Simulation summary

Compound, Symmetry, Case, Theory, Remark, Result
MnCoB₂, Amm2, -, r2SCAN, -, incompressibility 234 GPa
Ir₆ZnAl₅, P3̄m1, -, r2SCAN, -, ΔE_f -0.95 eV/atom
Ba3Mg4Ge4, Immm, -, r²SCANh, -, volume per atom 26.4 Å^3/atom
Zn3BeTe4, P-43m, interstitial H, "the study of a defect (r²SCAN+rVV10, against HSE06's band edges)", -, E_f(defect) at E_F = (E_V + E_C)/2 for the most favorable chemical potentials 1.63 eV
W2Pt2C, P63/mmc, (0001) surface, r2SCAN, -, surface energy per unit area 1.80 J m-2
CaTbScO₄, P2₁2₁2₁, -, HSE06, 4f levels left out, computed minimum direct band gap 6.09 eV; computed band gap including spin-orbit coupling 6.06 eV
Mn₃SnC, Pm3̄m, -, r2SCAN, -, shear modulus 62 GPa; E-modulus 153 GPa
Ra3Sn2Te6, R-3c, compare: mixture, LDA, -, LDA equilibrium volume 41.17 Å^3/atom; LDA formation energy -0.937 eV/atom
PrNiSn3, Cmmm, (131) surface, RPBE, -, ΔE_H (RPBE) -0.12 eV; CH₃ adsorption energy (RPBE) 0.86 eV; ΔE(*H) − ΔE(*CH₃) (GGA-RPBE) -0.98 eV
RhSbSe, P2₁3, -, r2SCAN, -, ε_elec from r2SCAN 19.69
Zr₂Ge (332), I4/mcm, -, r2SCAN, -, E_vac − E_F 3.95 eV
AlSbO₄ (aluminum antimonate), Pna2₁, (120) surface plane, r²SCAN+rVV10, -, surface energy per unit area 1.83 J m-2